Calculated properties

With r²SCAN+rVV10, we obtain for the reaction Ru(tmm)(CO)3 → Ru(tmm)(CO)2* + CO* (Ru(tmm)(CO)3 = tricarbonyl(trimethylenemethane)ruthenium) at a full inhibitor layer of (dimethylamino)trimethylsilane (bound by SiMe3(NMe2) → SiC3H9* + C2H6N*; 1.3 per nm²) on clean C54-TiSi<sub>2</sub>(001) surface (1.57 nm² supercell) (remark: not checked against measurements; the inhibitors move aside, over an unknown barrier; the slab has a lower form) a reaction energy (from the separated reactants to the adsorbed products) of -1.16 eV.
With RPBE//rev-vdW-DF2, we obtain for PF<sub>2</sub> on Al-terminated RuAl(100) (remark: the same calculation in rev-vdW-DF2 missed its lab check; some starts fell apart, so it may be short-lived) a formation energy (against HF(g), PH3(g) and H2(g)) of -1.04 eV.
With r²SCAN+rVV10, we obtain for a surface Co atom (bonded to H and 9 Co, and to S of the adsorbate; 0.1 Å above the adsorbate-free surface's top heavy atom) beside the adsorbed product of the step EtSH → SEt* + H* (EtSH dissociates at a bond to H) on clean Co(0001) (surface coverage 1.19 nm⁻²) (remark: the product may have lower forms) a bond length Co-H of 1.73 Å, a shortest bond length Co-Co of 2.44 Å, a longest bond length Co-Co of 2.55 Å and a bond length Co-S (to the adsorbate) of 2.27 Å.
With r²SCAN+rVV10 + harmonic transition-state theory on rescaled rev-vdW-DF2 geometries and vibrations, we obtain for inward diffusion of N at the Mo(111) surface (1.9 N atoms/nm², from its most stable site up to 2.15 Å deep to that 2.15 to 4.3 Å deep) a log10 of the rate constant in s⁻¹ (200 °C) of 0.5, a log10 of the rate constant in s⁻¹ (300 °C) of 2.7 and a log10 of the rate constant in s⁻¹ (400 °C) of 4.2.
Calculations on the reaction [C4H9S]* + HfCp(NMe2)3 → NMe2* + [C4H9S]Hf(C5H5)(NMe2)2 (HfCp(NMe2)3 = (cyclopentadienyl)tris(dimethylamido)hafnium) at a full inhibitor layer of butanethiol (bound by BuSH + OH* → C4H9S* + H2O; 3.3 per nm²) on a-HfO<sub>2</sub> (6.7 OH/nm²) (1.19 nm² periodic slab, gas held at 10 Pa) with transition-state theory on HSE06-D3(BJ)//r²SCAN+rVV10 (remark: not checked against measurements; from a constrained structure, not a true saddle; one patch of a glass that a learned potential made; with estimated vibrations) yield a Arrhenius activation energy of the reaction from the adsorbed state (250 °C) of 1.45 eV, a log10 of the rate constant of the reaction from the adsorbed state in s⁻¹ (250 °C) of -2.2, a log10 of the reverse rate constant in s⁻¹ (250 °C) of 3.6 and a log10 of the reaction probability per collision (250 °C) of -13.9.
With hybrid DFT (HSE06), we obtain for Pt<sub>i</sub> in gallium(III) nitride (GaN) (ground-state structure at each charge state q) (remark: not checked against measurements) a transition level above the valence band top at a hydrostatic volume change of -1.5% (+2/+1) of 0.756 eV, a transition level above the valence band top at a hydrostatic volume change of +1.5% (+2/+1) of 0.762 eV, a transition level above the valence band top at -2% biaxial strain in the (001) plane (+2/+1) of 0.788 eV, a transition level above the valence band top at +2% biaxial strain in the (001) plane (+2/+1) of 0.586 eV, a transition level above the valence band top at -1% strain under uniaxial stress along [100] in the most favourable orientation (+2/+1) of 0.700 eV and a transition level above the valence band top at +1% strain under uniaxial stress along [100] in the most favourable orientation (+2/+1) of 0.692 eV.
With DFT (r2SCAN), we obtain for the (N<sub>i</sub> + H<sub>i</sub>) complex in silicon (Si) (charge 0, C1 symmetry, local vibrational mode: the highest of 4, mainly a stretch of N-H) (remark: the structure may be metastable in r2SCAN) a share of the mode's kinetic energy (on the defect's H) of 0.94, a share of the mode's kinetic energy (on the defect's N) of 0.06 and an angle of the motion from a ⟨110⟩ direction (for the defect's H) of 3 degrees.
Calculations on the first transition state in the aqueous cleavage of the Si-O bond of SiH2(OH)-OSiH3 (a cluster model of hydrogen silsesquioxane) by OH⁻ (3 further explicit waters, etchant at 1 mol/L, associative path; at this point: Si-O forms and 2 H transfers) with ωB97M-V/SMD//B3LYP-D4 yield a Si-O Wiberg bond order (bond to the leaving group) of 0.61, an intrinsic atomic orbital charge on the central Si of 1.36 e, an intrinsic atomic orbital charge on the leaving O of -1.04 e and a Si-O Wiberg bond order (forming bond) of 0.24.
Calculations on the reaction CH3NC* → CH2NC* + H* on Ni(111) with RPBE//rev-vdW-DF2 yield an activation barrier from the adsorbed reactant of 1.57 eV.
Calculations on a vacancy of O next to a vacancy of O in HfSiO4 in I41/amd (in its lowest form at each charge) with DD-r²SCAN (remark: not checked against measurements) yield a lowest principal value of the elastic dipole (positive if it expands the crystal) (charge +2, Fermi level at the valence band top) of -5.1 eV, a middle principal value of the elastic dipole (positive if it expands the crystal) (charge +2, Fermi level at the valence band top) of -4.6 eV and a highest principal value of the elastic dipole (positive if it expands the crystal) (charge +2, Fermi level at the valence band top) of 8.1 eV.
Calculations on an O atom (bonded to 2 Ga and 1 Zn at 1.82 to 1.99 Å) in amorphous In-Ga-Zn oxide (In:Ga:Zn = 1:3:2) (defect-free, quenched sample 4) with LAK on r²SCAN geometries (remark: such values missed their lab check; a learned potential made the glass) yield a quadrupole coupling C_Q of ¹⁷O of 4.81 MHz.
With PBEsol on HSE06 geometries, we obtain for the (H<sub>i</sub> + C<sub>N</sub>) complex in aluminum nitride (AlN) (charge +1, spin 1/2, about Cs symmetry, nucleus: N with 4 Al at 1.87 to 1.90 Å, 3.03 Å from the atom with the most spin, mean of 2 alike) an isotropic ¹⁴N hyperfine coupling a of 2.41 MHz, an axial ¹⁴N hyperfine coupling b (A∥ = a + 2b) of 3.09 MHz, a quadrupole coupling eQVzz/h of ¹⁴N of 0.27 MHz and a net spin on the atom (in its Voronoi cell) of 0.059 electrons.